First-principles data

TASK gives OsRu₃Te₄Se₄ (C2/m, No. 12) (+1.5% uniaxial strain along [100]) a computed band gap of 0.0 eV.

PET-OMAD-S (machine-learned potential) predicts that Zn₃Nb₄ (P6/mmm, No. 191) has a c44 of 81.86 GPa, a Hill-averaged Poisson ratio of 0.276, an aggregate compressional wave velocity VP of 5.502 km s⁻¹, an isotropic aggregate VS of 3.062 km s⁻¹ and a Debye temperature from elastic constants of 405.1 K.

PBEsol predicts that Mg₅Hg₂S₄Se₃ (R3m, No. 160) (+1.5% biaxial strain in the (11-20) plane) has an energy relative to the unstrained structure of 2.506 meV/atom and a mean in-plane stress σ∥ (positive = tensile) of 1.120 GPa.

r²SCAN+D3(BJ) predicts that C₂₄H₁₂B₂N₄S₄ (P1̄, No. 2) (remark: without LO-TO splitting) has an ω_max(Γ) of 3212 1/cm.

HSE06+D3(BJ) predicts that C18H8B2N4O4 (P-1) has a conduction-band effective mass of 2.77 m0.

TPSS predicts that Mo (Fm3̄m, No. 225) has a near-Fermi-level density of states (DOS, window half-width ≈ 0.2 eV) of 1.276 states/eV per atom and an average electron speed at the Fermi level of 5.431 10⁵ m/s.

PET-OMat-S (machine-learned potential) predicts that BiSn₂Ag (P2₁/m, No. 11) has a V/N of 27 A^3/atom.

HSE06 gives Ti4N2O5 (I4cm) a lowest optical-branch frequency at the BZ center (negative for an imaginary mode) of 61.88 1/cm.